First-principles data

[LAK on r2SCAN geometries] a-InGaZnO4, metal with a share of the trapped electrons at interstitial H (charge -1; with two electrons trapped on metals) (remark: such values missed their lab check; a learned potential made the glass; some sites may ionize in a larger cell; some sites include a lasting rearrangement of the glass; most sites are probably less stable than at charge +1): size of the quadrupole coupling C_Q of ⁷¹Ga (mean over 18 sites where that is Ga) = 20.8 MHz, size of the quadrupole coupling C_Q of ⁷¹Ga (lowest of 18 sites where that is Ga) = 8.0 MHz, size of the quadrupole coupling C_Q of ⁷¹Ga (highest of 18 sites where that is Ga) = 36.5 MHz, scatter (1σ) of the size of the quadrupole coupling C_Q of ⁷¹Ga (over 18 sites where that is Ga) = 6.7 MHz